Calculated properties

* Sc5Al2N7 in C2/m, -0.5% biaxial strain in the (001) plane: WC computed band gap 0.3 eV
* C5Si in P3m1, #156: PBE0 computed band gap 2.8 eV
* AlB3P4 in P-43m, #215, +4.5% strain along [111], no Poisson relaxation: MS2 computed band gap 1.1 eV
* gamma-CuBr in F-43m, +1.6% uniaxial strain along [110]: PBE0 computed band gap 2.9 eV; vs experimental value: unstrained CuBr (sphalerite, F-43m): band gap 2.96 eV (298 K)
* HfMgO6SnZn in R3, #146, uniaxially strained by +2.4% along [0001]: HSE06@PBE computed band gap 4.9 eV
* cubic spinel Ge3N4, at 6 gigapascals: PBE0@PBE computed band gap 4.2 eV
* Ge2N2O in Cmc21: HSE06@PBE computed band gap 4.3 eV
* In2SSe, 2D form: HSE06@PBE computed band gap 2.4 eV
* 3R-WS2 in R3m: GW (G0W0 from PBEsol) computed band gap 1.3 eV; vs experimental value: optical gap 2.07 eV (3R)
* GeNV3 in Cmcm, #63: rev-vdW-DF2 computed band gap 0.0 eV
* AlPt2Rh in P3m1, #156, at 10 gigapascals: GGA-PBEsol computed band gap 0.0 eV
* BaCaF4 in P4/mmm, #123: HSE06@PBE computed band gap 8.3 eV